Simulation summary

The neutral Te vacancy (VTe) in orthorhombic In$_5$Bi$_2$Te in Fmm2 (32-atom cell) was studied in DFT (LDA), where its D(E) averaged from about 0.4 eV below to about 0.4 eV above E$_F$ equals 0.482 states/eV per atom.

Within DFT-PBEsol, the neutral S vacancy (VS) in cubic PdPS in P2$_1$3 (24-atom cell) is found to have a D(E) averaged from about 0.4 eV below to about 0.4 eV above E$_F$ of 0.447 states/eV per atom.

orthorhombic IrPt$_2$Al$_3$ in Fmmm was studied in OFR2, where its D(E) averaged from about 0.4 eV below to about 0.4 eV above E$_F$ equals 0.225 states/eV per atom.

Within optB86b-vdW, tetragonal La$_2$Pt$_4$Zn$_3$Al in P-4m2 is found to have a D(E) averaged from about 0.4 eV below to about 0.4 eV above E$_F$ of 0.595 states/eV per atom.